At the DFT-PBEsol level, Lu2Co15Ru2 intermetallic (space group R-3m, #166) shows a highest magnetic moment on any atom of 1.61 Bohr magnetons, a saturation magnetisation μ_0M_s of 1.15 T, a spin polarization ratio at the Fermi energy (absolute value) of 44 % and an E(lowest non-FM order) − E(FM) of 74 meV per magnetic atom.
According to DFT-r2SCAN, HfVF6 (hafnium vanadium fluoride) (space group Fm-3m, #225) has a highest magnetic moment on any atom of 2.25 Bohr magnetons, a saturation magnetisation μ_0M_s of 0.00 T and an E(lowest non-FM order) − E(FM) of -4 meV per magnetic atom.
At the DFT-r2SCAN level, YCoC (space group P42/mmc) shows a highest magnetic moment on any atom of 1.34 Bohr magnetons, a saturation magnetisation μ_0M_s of 0.00 T, a spin polarization ratio at the Fermi energy (absolute value) of 0.00 % and an E(lowest non-FM order) − E(FM) of -70 meV per magnetic atom.
According to DFT-r2SCAN, Sr2Mo2O5 (space group I4/mmm) has a highest magnetic moment on any atom of 0.93 Bohr magnetons, a saturation magnetisation μ_0M_s of 0.00 T, a spin polarization ratio at the Fermi energy (absolute value) of 0.00 % and an E(lowest non-FM order) − E(FM) of -49 meV per magnetic atom.
At the HSE06+D3 level, BiCo2GaO5 (bismuth cobalt gallium oxide) (space group P21/c, #14) shows a highest magnetic moment on any atom of 2.52 Bohr magnetons, a saturation magnetisation μ_0M_s of 0.00 T and an E(lowest non-FM order) − E(FM) of -13 meV per magnetic atom.
At the DFT-r2SCAN level, Y2Fe2Al intermetallic (space group Immm, #71) shows a highest magnetic moment on any atom of 2.46 Bohr magnetons, a saturation magnetisation μ_0M_s of 0.00 T, a spin polarization ratio at the Fermi energy (absolute value) of 0.00 % and an E(lowest non-FM order) − E(FM) of -52 meV per magnetic atom.
According to DFT-r2SCAN, CaNiSnN2 (calcium nickel tin nitride) (space group R3m, #160) has a highest magnetic moment on any atom of 1.12 Bohr magnetons, a saturation magnetisation μ_0M_s of 0.00 T and an E(lowest non-FM order) − E(FM) of -75 meV per magnetic atom.
At the r²SCAN+U level, TiTa3O6 (titanium tantalum oxide) (space group P6322, #182) (remark: the magnetic order is undecided) shows a highest magnetic moment on any atom of 0.78 Bohr magnetons, a saturation magnetisation μ_0M_s of 0.10 T and an E(lowest non-FM order) − E(FM) of 0.4 meV per magnetic atom.
According to DFT-r2SCAN, Y4InN5 (yttrium indium nitride) (space group P3m1, #156) has a highest magnetic moment on any atom of 0.25 Bohr magnetons, a saturation magnetisation μ_0M_s of 0.01 T, a spin polarization ratio at the Fermi energy (absolute value) of 61 % and an E(lowest non-FM order) − E(FM) of 6 meV per magnetic atom.
According to r²SCAN+U, InVO3 (indium vanadium oxide) (space group C2, #5) (remark: the magnetic order is undecided) has a highest magnetic moment on any atom of 1.58 Bohr magnetons, a saturation magnetisation μ_0M_s of 0.40 T and an E(lowest non-FM order) − E(FM) of 0.0 meV per magnetic atom.
According to r²SCAN+U, Cu3NiSi4O12 (space group P2/m) (remark: the magnetic order is undecided) has a highest magnetic moment on any atom of 1.71 Bohr magnetons, a saturation magnetisation μ_0M_s of 0.05 T and an E(lowest non-FM order) − E(FM) of -3 meV per magnetic atom.
According to DFT-r2SCAN, Cr6Ru intermetallic (space group P21/m, #11) has a highest magnetic moment on any atom of 2.62 Bohr magnetons, a saturation magnetisation μ_0M_s of 0.00 T, a spin polarization ratio at the Fermi energy (absolute value) of 0.00 % and an E(lowest non-FM order) − E(FM) of -301 meV per magnetic atom.
According to DFT-r2SCAN, Gd2HfO5 (space group Cmcm) has a highest magnetic moment on any atom of 6.83 Bohr magnetons, a saturation magnetisation μ_0M_s of 0.00 T and an E(lowest non-FM order) − E(FM) of -4 meV per magnetic atom.
At the DFT-r2SCAN level, CrAs (chromium arsenide) (space group P63/mmc, #194) shows a highest magnetic moment on any atom of 2.83 Bohr magnetons, a saturation magnetisation μ_0M_s of 0.00 T, a spin polarization ratio at the Fermi energy (absolute value) of 0.00 % and an E(lowest non-FM order) − E(FM) of -25 meV per magnetic atom. Measurements on CrAs (phase not stated) find an ordered moment of 1.7 μB (for Cr, helimagnetic, ambient pressure, neutron diffraction). Measurements on CrAs (zincblende, F-43m) find a saturation magnetisation of 0.704 T.
According to DFT-r2SCAN, TaFeRuSi (tantalum iron ruthenium silicide) (space group F-43m, #216) has a highest magnetic moment on any atom of 1.77 Bohr magnetons, a saturation magnetisation μ_0M_s of 0.00 T, a spin polarization ratio at the Fermi energy (absolute value) of 0.00 % and an E(lowest non-FM order) − E(FM) of -105 meV per magnetic atom.
At the DFT-r2SCAN level, SrCu3O3 (strontium copper oxide) (space group P1, #1) shows a highest magnetic moment on any atom of 0.36 Bohr magnetons, a saturation magnetisation μ_0M_s of 0.00 T and an E(lowest non-FM order) − E(FM) of -4 meV per magnetic atom.
According to DFT-r2SCAN, CrMn2Pd intermetallic (space group Pmma, #51) has a highest magnetic moment on any atom of 4.02 Bohr magnetons, a saturation magnetisation μ_0M_s of 0.00 T and a spin polarization ratio at the Fermi energy (absolute value) of 0.00 %.
At the DFT-r2SCAN level, Co2RuO4 (cobalt ruthenium oxide) (space group Imm2, #44) shows a highest magnetic moment on any atom of 2.35 Bohr magnetons, a saturation magnetisation μ_0M_s of 0.00 T and an E(lowest non-FM order) − E(FM) of -18 meV per magnetic atom.
At the DFT-r2SCAN level, Li12AgTi5Si6O29 (space group Cmm2, #35) (remark: the magnetic order is undecided) shows a highest magnetic moment on any atom of 0.46 Bohr magnetons, a saturation magnetisation μ_0M_s of 0.02 T and an E(lowest non-FM order) − E(FM) of -1 meV per magnetic atom.
At the DFT-r2SCAN level, ScRe2CoB3 (scandium rhenium cobalt boride) (space group Cmcm, #63) shows a highest magnetic moment on any atom of 1.00 Bohr magnetons, a saturation magnetisation μ_0M_s of 0.18 T, a spin polarization ratio at the Fermi energy (absolute value) of 4 % and an E(lowest non-FM order) − E(FM) of 17.4 meV per magnetic atom.
At the DFT-r2SCAN level, InRuO4 (indium ruthenium oxide) (space group Pbcn, #60) shows a highest magnetic moment on any atom of 1.40 Bohr magnetons, a saturation magnetisation μ_0M_s of 0.00 T and an E(lowest non-FM order) − E(FM) of -127 meV per magnetic atom.
According to r²SCAN+U, MnTi2GeO6 (space group P1, #1) has a highest magnetic moment on any atom of 4.15 Bohr magnetons, a saturation magnetisation μ_0M_s of 0.00 T and an E(lowest non-FM order) − E(FM) of -24 meV per magnetic atom.
According to r²SCAN+rVV10, Nb2SeS2 (space group P-1, #2) has a highest magnetic moment on any atom of 1.04 Bohr magnetons, a saturation magnetisation μ_0M_s of 0.00 T, a spin polarization ratio at the Fermi energy (absolute value) of 0.00 % and an E(lowest non-FM order) − E(FM) of -23 meV per magnetic atom.
At the r²SCAN+U level, BaCaTiF7 (barium calcium titanium fluoride) (space group P21/c, #14) (remark: the magnetic order is undecided) shows a highest magnetic moment on any atom of 0.70 Bohr magnetons, a saturation magnetisation μ_0M_s of 0.08 T and an E(lowest non-FM order) − E(FM) of 0.0 meV per magnetic atom.